DFT results

breakup of surface-bound CH3OH into adsorbed CH3 and OH fragments on the (0001) face of ruthenium already carrying 2.0 CH2CHCHCH2 per square nanometer, slab cell with a surface area of 1.02 nm²
functional: rev-vdW-DF2
remark: this method missed its lab check on clean surfaces' barriers; a structure isn't fully relaxed; a lower path, on which other bonds change too, may exist
activation energy (Ea) relative to the adsorbed reactant state: 1.37 eV
reverse reaction barrier with respect to separately adsorbed products: 2.21 eV
apparent activation energy relative to the gas-phase reactant: 0.80 eV

dissociation of adsorbed CH3CH2CH2C into adsorbed CH3CH2CHC and H on Ir(100)
functional: r²SCAN+rVV10//rev-vdW-DF2
remark: the same calculation in rev-vdW-DF2 missed its lab check
activation energy (Ea) relative to the adsorbed reactant state: 0.62 eV

reaction HI* → H* + I* on Rh(111) precovered with 1.3 hfac per nm², 1.57 nm² cell, hfac: hexafluoroacetylacetonate
functional: optB88-vdW//rev-vdW-DF2
remark: the same calculation in rev-vdW-DF2 missed its lab check on clean surfaces' barriers; the saddle is mainly another motion than the bond's breaking
activation energy (Ea) relative to the adsorbed reactant state: 0.10 eV
reverse reaction barrier with respect to separately adsorbed products: 1.85 eV